the reaction Ni(CH2CHCH2)Cp(g) + 3/2 CH3OH(g) → Ni(s) + 8/3 CH3CHCH2(g) + 3/2 CO(g) by ωB97M-V with measured sublimation enthalpies (remark: this method missed its lab check) -> reaction enthalpy at 298 K -1.16 eV